We ran PET-OMAD-S (machine-learned potential) on Ge3Si3N8 (P-6) (+3% biaxial strain in the (0001) plane) and found that its energy relative to the unstrained cell is 27.86 meV/atom and its mean in-plane stress, positive in tension is 12.65 GPa. We ran PET-OMat-S (machine-learned potential) on TiMn2 Laves phase (under biaxial strain of +2% in the (0001) plane, other dimensions fixed) and found that its energy relative to the unstrained cell is 11.64 meV/atom and its mean in-plane stress, positive in tension is 7.042 GPa.